crystal	symmetry	case	functional	remark	result
ordered BaZr₀.₅Ti₀.₅O₃	Fm3̄m, cubic	vanadium-for-Ti substitution, 1 in 4	r2SCAN+rVV10	doubtful: the run may have ended in a false, metastable or unconverged electronic or spin state	energy of substitution 2.60 eV
ordered PtNi₂Al₂.₅Ga₀.₅	Imm2, orthorhombic	middle pair	HISS	doubtful: it includes the strain energy of another functional's geometry	pair binding energy (negative = bound) 0.190 eV
Pb₃S₂I₂	C2/m, monoclinic	-	DFT-r2SCAN	-	ΔEf -0.78 eV per atom
palladium tin selenide PdSnSe₄	-	Vac(Sn)⁰ defect in a sheet, 36-atom cell	HSEsol	-	theoretical largest energy gap near the Fermi level 0.712 eV; theoretical electronic gap between occupied and empty levels 0.712 eV
Ba₂MgAu₆Al intermetallic	R3̄m, rhombohedral	(112̄0) surface plane, 10.3 Å film	DFT-HSE06	doubtful: it includes the strain energy of another functional's geometry	E_surf 0.64 J/m2
Y₄FeGa₁₂ intermetallic	Im3̄m, cubic	Vac(Ga)⁰ defect (5-fold site), 34-atom cell	r2SCAN+rVV10	doubtful	net spin magnetic moment per cell 4.64 μB
Zr₄NiCu intermetallic	I422, tetragonal	Nb(Zr) defect, 1 in 16	DFT-HSE06	doubtful: the cells may differ in a second way, such as a distortion that only some of them made, so their differences needn't come from the stated change	electronic DOS in a window of about ±0.4 eV centered on the Fermi energy 0.786 states/eV per atom
potassium calcium tin sulfide K₂CaSn₂S₄	C2/m, monoclinic	(100) surface plane, 13.0 Å film	DFT-HSE06	-	theoretical bandgap 1.74 eV
magnesium rhodium boride MgRh₃B	Pm3̄m, cubic	Ga(B) defect, 25% Ga	WC	-	electronic DOS in a window of about ±0.4 eV centered on the Fermi energy 0.802 states/eV per atom
cesium indium vanadium chloride CsInVCl₆	P312, trigonal	(112̄0) surface plane, 13.0 Å film	DFT-PBEsol	not the ground state	E_surf 0.25 J/m2
PdAg₅ intermetallic	Cmmm, orthorhombic	(100) surface plane, 8.1 Å film	PET-OMAD-S (machine-learned potential)	-	E_surf 1.24 J/m2
titanium gallium carbide Ti₃GaC	Pm3̄m, cubic	Gaᵢ⁰ defect, 40-atom cell	vdW-DF3-opt2	-	electronic DOS in a window of about ±0.4 eV centered on the Fermi energy 0.757 states/eV per atom